| crystal | symmetry | case | method | result |
|---|---|---|---|---|
| tetragonal intermetallic SrNi₄Ga₂(101) slab | I4/mcm | 10.5 Å film | DFT (r2SCAN) | near-Fermi-level density of states (DOS, window half-width ≈ 0.2 eV) 0.722 states/eV per atom |
| tetragonal intermetallic FePt₅Zn₄(101) slab | P4/mmm | 11.1 Å film | DFT (r2SCAN) | near-Fermi-level density of states (DOS, window half-width ≈ 0.2 eV) 0.378 states/eV per atom; spin polarization around the Fermi energy -25.15 %; maximum local spin moment 3.405 μ_B |
| ScZrSi | P4/nmm | (100) surface, 8.0 Å film | SOGGA | near-Fermi-level density of states (DOS, window half-width ≈ 0.2 eV) 1.027 states/eV per atom |
| Ni8Cu | I4/mmm | (110) surface, 20.8 Å film | DFT (PBEsol) | near-Fermi-level density of states (DOS, window half-width ≈ 0.2 eV) 1.707 states/eV per atom; spin polarization around the Fermi energy -77.70 %; maximum local spin moment 0.726 μ_B |